| compound | symmetry | functional | result |
|---|---|---|---|
| Ni₃TeSe | R3 | r²SCAN+rVV10 | cell volume per atom 15.9 A^3/atom |
| Mn₃Se₄O₁₂ | P1̄ | r²SCAN+U+rVV10 | density 4.22 g/cc; decomposition energy (negative if stable) 42 meV atom⁻¹ |
| Cu16Mg7TiO32 | C2 | r²SCAN+U | cell volume per atom 11.2 A^3/atom |
| Bi₅HgSr₈ | I4̄ | r²SCAN+rVV10 | theoretical electronic band gap 0.00 eV |